monoclinic Cs4HClBr2 (P2/m, #10) by r²SCAN -> bulk modulus B 11 GPa
trigonal Cu3Ag4Co (P3m1, #156) by EAM (force field) -> bulk modulus B 119 GPa
trigonal Lu2S2Te (P-3m1, #164) by r²SCAN -> bulk modulus B 70 GPa
rhombohedral SbGaF6 (R-3, #148) by r²SCAN -> bulk modulus B 22 GPa
tetragonal NbScP2 (P4/mmm, #123) by PET-OMAD-S (machine-learned potential) -> bulk modulus B 129 GPa
tetragonal Pd2FeZr (I4/mmm, #139) by HSEsol -> bulk modulus B 166 GPa
monoclinic Cu3Au4Mn2 (C2/m, #12) by PET-OMat-S (machine-learned potential) -> bulk modulus B 126 GPa
tetragonal ZrVS4 (I-4, #82) by PET-OMat-S (machine-learned potential) -> bulk modulus B 8 GPa
orthorhombic IrNbSi (Pnma, #62), cell parameters taken from ZrIrSi by MACE-MPA-0 (machine-learned potential) -> bulk modulus B 153 GPa
CdTa2O6 (P42/mnm) by PBEsol -> bulk modulus B 197 GPa
trigonal CdB2C8N8 (P-3m1, #164) by r2SCAN+D3(BJ) -> bulk modulus B 19 GPa
Pd6Au5Ag (P2/m) by MACE-MPA-0 (machine-learned potential) -> bulk modulus B 133 GPa